DFT results

We ran DFT-LDA on As_P in silver phosphate in P-1 (1 out of 4) and found that its computed largest E_g near the Fermi energy is 0.269 eV and its computed HOMO-LUMO energy gap ΔE_HL is 0.269 eV.
When the (010) surface of Ag1 In1 Te3 Zr1 in P21/m (thickness t = 4.1 Å) is calculated with HSE06 hybrid DFT, the CBM depth below vacuum is 4.08 eV.
When half-Heusler YbPdBi is calculated with HSE06 hybrid DFT, the computed energy gap is 0.00 eV.
We ran r2SCAN meta-GGA on a neutral Cs vacancy (site 1 of 3) in Cs3RbTe2 in P-4m2 (24-atom cell) and found that its average nearest-neighbor outward relaxation at the defect site is 0.133 Å and its maximum host-atom displacement is 0.229 Å.
When Mn3 Te4 Ti2 in Cm is calculated with MACE-MPA-0 (machine-learned potential), the formation energy is -0.38 eV/atom.
We ran DFT (PBEsol) on the (110) surface of TiVC in I-42d (7.3 Å film) and found that its work function is 3.20 eV.
We ran r2SCAN+SOC on Al3 Co3 Ti2 in P4mm and found that its DOS within ~0.4 eV of E_F is 0.577 states/eV per atom.
We ran HSEsol on the (110) surface of Y5Ag in P4/mmm (5.0 Å film) and found that its computed energy gap is 0.00 eV.